{"compound": "CoGa(110) deposited on c-BN(110)", "method": "r2SCAN+rVV10", "shortest interatomic distance across the interface [angstrom]": 1.95, "interface dipole [eV]": -0.231}
{"compound": "CH/PtSe2 vdW heterojunction", "method": "r2SCAN+rVV10 with HSE06 band edges", "conduction band offset of CH with respect to PtSe2 [eV]": 3.00}
{"compound": "P-6m2 NbN(10-10) on Pnma Ca2Si(100)", "method": "r2SCAN+rVV10", "remark": "this method failed a lab check: work of separation", "work of separation [J/m²]": 1.32}
{"compound": "Pnna BiTaO4(010) on P63/mmc MoSe2(0001)", "method": "r2SCAN+rVV10 with HSE06 band edges", "valence band offset of BiTaO4 with respect to MoSe2 [eV]": -0.618, "conduction band offset of BiTaO4 with respect to MoSe2 [eV]": 2.19}